Simulation summary

clean (111) surface of iridium, Cl atom (bonded to 3 Ir of the surface; one of 2 alike) of the adsorbed product of the step MoO2Cl* → MoO2* + Cl* (earlier: MoO2Cl2 dissociates at its bond to Cl), at a coverage of 0.98/nm² by r2SCAN+rVV10 (remark: the product may have lower forms) => shortest bond length Cl-Ir (to the surface) 2.47 Å, longest bond length Cl-Ir (to the surface) 2.51 Å, height above the adsorbate-free surface's top heavy atom 1.9 Å